{"formula": "ordered Hg₀.₂₅Zn₀.₇₅S", "sg": "Cm", "case": "pressure: 1 GPa", "xc": "DFT-PBEsol", "softest optical mode frequency at q = 0 (negative if unstable) [cm⁻¹]": 30.67}